When Mg2FeCo3 (R-3m) is calculated with r²SCAN, the reflectivity for light of wavelength 450 nm is 60 %, the reflectivity for light of wavelength 550 nm is 66 %, the reflectivity for light of wavelength 633 nm is 67 % and the reflectivity for light of wavelength 650 nm is 67 %.
When CuRh2Sn4 (R-3m) is calculated with r²SCAN, the imaginary part of the interband dielectric function at 3 eV is 13 and the imaginary part of the interband dielectric function at 5 eV is 9.1.
When Sc5MgAg6 (Immm) is calculated with r²SCAN, the (ρλ)_max (worst transport axis) is 16.1 ×10⁻¹⁶ Ω m².
When Ba2MgO12Te3 (R-3m) is calculated with HSE06, the calculated min. direct gap is 3.92 eV, the calculated band gap with SOC is 3.54 eV and the calculated minimum vertical band gap in the presence of SOC is 3.91 eV.